Computed values

optB88-vdW//rev-vdW-DF2 gives dissociation of H from adsorbed SiHOC(CF3)(CHC(CF3)(O)), leaving SiOC(CF3)(CHC(CF3)(O))* with H* also adsorbed, at Ir(100) (remark: not checked against measurements) an energy change of the surface reaction, each species adsorbed on its own of -0.14 eV.

r²SCAN+rVV10 predicts that the reaction O-H* + TiCl4 → O-TiCl3* + HCl (first ligand exchange) on Ge(100) (2×1) dimer surface, one OH and one H per dimer, OH on the same-side atom of successive dimers (1.28 nm² cell) has a difference in zero-point energy between the transition state and the adsorbed state of -0.11 eV, a ΔE_ZPE of the TS with respect to the separated reactants of -0.08 eV, a zero-point energy correction to the adsorption energy before reaction of 0.03 eV and a ΔZPE of reaction (separated reactants → separated products) of -0.11 eV.

optB88-vdW//rev-vdW-DF2 predicts that ScCp2Cl adsorbed on Al/Sc-terminated Al3Sc(111) precovered with 10.3 Sc per nm² (2.03 nm² cell) (remark: the same calculation in rev-vdW-DF2 missed its lab check on clean surfaces; the program warned about an electronic state; an adsorbed state may be short-lived; it may split as it lands; it binds differently on the clean surface) has a change in E_ads with respect to the pristine surface (positive = less strongly bound) of -1.90 eV.

detailed balance with unit sticking on RPBE//rev-vdW-DF2 gives the CHCOH adsorbate on Rh(100) (remark: the same calculation in rev-vdW-DF2 missed its lab check on binding energies) a base-10 logarithm of the desorption rate constant in s⁻¹ at 200 °C of -14.1, a base-10 logarithm of the desorption rate constant in s⁻¹ at 300 °C of -8.5 and a base-10 logarithm of the desorption rate constant in s⁻¹ at 400 °C of -4.6.

DD-RSH-CAM gives a Fe_Si center in zircon-type HfSiO4 a dNN(Fe–O) at q = +2 of 1.71 angstrom, a Fe displacement from the ideal lattice site, charge state +2 of 0.17 angstrom, a dNN(Fe–O) at q = +1 of 1.75 angstrom, a Fe displacement from the ideal lattice site, charge state +1 of 0.25 angstrom, a dNN(Fe–O) at q = -1 of 1.82 angstrom and a Fe displacement from the ideal lattice site, charge state -1 of 0.00 angstrom.

r²SCAN+rVV10 gives the ligand transfer F* + SiCl(CH3)3 → Cl* + SiF(CH3)3, which hands Cl to a top Zr atom (originally bonded to 5 F and 3 O) on surface-fluorinated monoclinic ZrO2(-111) (F coverage: 18.0 atoms/nm²) (1.33 nm² cell) (remark: other bonds change too; the product has a lower form; the starting site has a lower form; the surface is metastable, as it has a lower form) a length of the Cl–Zr bond formed in the reaction, in the product geometry of 2.60 angstrom.

harmonic transition-state theory on rev-vdW-DF2 predicts that the reaction Si3H8* + F* → SiH3SiH2SiH2* + HF* on Si/Ti-terminated Ti5Si3(0001) (remark: this method missed its lab check on barriers; the program warned about an electronic state; a much lower path may exist; only an estimate, as no saddle converged) has a common logarithm of the rate constant of the forward reaction in s⁻¹ per site, at 200 °C and unit coverages of -11.1, a common logarithm of the rate constant of the forward reaction in s⁻¹ per site, at 300 °C and unit coverages of -6.9 and a common logarithm of the rate constant of the forward reaction in s⁻¹ per site, at 400 °C and unit coverages of -3.9.

hybrid DFT (HSE06) predicts that a vacancy on a Si site near the interface of pseudomorphic Si on Si0.75Ge0.25(001) (2.0 Å into the Si from interface 1, at a site bonded to 4 Si) (remark: one site in one model; shallow levels aren't counted; a nearby site is lower; a lower state of another sort isn't counted) has a q(EF = E_VBM), Si0.75Ge0.25 of 0.00 e and a stable charge state at the CBM of Si0.75Ge0.25 of -2 e.

B3LYP-D4/C-PCM gives the first transition state in the aqueous cleavage of the Si-Ge bond of Si(GeH3)2(OH)-GeH3 (a cluster model of SiGe) by F⁻ with NH4⁺ (3 further explicit waters, etchant at 1 mol/L, its parts already together, associative path; at this point: Si-F forms) (remark: the vibrations don't confirm a saddle) an interatomic distance r(Si-Ge) for the bond to the departing group of 2.397 angstrom, a length of the forming Si–F bond of 2.442 angstrom and an angle θ between the incipient bond and the bond to the leaving group (LG) of 82 deg.

a mean-field microkinetic model on optB88-vdW//rev-vdW-DF2 (worse than guessing on published processes) gives thermal ALD of Co on Co(0001) using Co2(CO)8 and CH3CH2OH (doses: 10 Pa for 2 s then 100 Pa for 10 s, with 5 s purges) (remark: this model missed its lab check; the model has no sink for the precursor's carbon, so any that stays limits growth; saturation is unsure, as dense layers rebuild the surface; unlimited, CVD-like growth from an endless supply of gas, with solid C favoured) a net areal density of Co atoms added per cycle at 100 °C of 90 atoms/nm², a net areal density of Co atoms added per cycle at 200 °C of 35000 atoms/nm², a net areal density of Co atoms added per cycle at 300 °C of 170000 atoms/nm² and a net areal density of Co atoms added per cycle at 400 °C of 160000 atoms/nm².

r²SCAN on HSE06 geometries predicts that Al on Hf's site next to W on Hf's site in monoclinic HfO2 (P21/c) (charge -1, spin 1, about C1 symmetry, nucleus: O with 2 Hf at 2.04 to 2.11 Å and 1 W at 2.08 Å, 2.08 Å from the atom with the most spin) (remark: in a test radical the isotropic part was over 25% off the all-electron value) has a Fermi contact hyperfine coupling a_iso of ¹⁷O of -2.65 MHz and an axial component of the ¹⁷O hyperfine tensor, (A∥ − A_iso)/2 of -2.86 MHz.

rev-vdW-DF2 predicts that B at a subsurface interstitial site of the Al-terminated γ-phase TiAl(110) surface (indices of the four-atom cell, 1.5 B atoms/nm², most stable site 2.15 to 5 Å deep) has a Δr_max (host atoms) of 0.18 angstrom and a deformation energy E_def of the host lattice of 0.38 eV.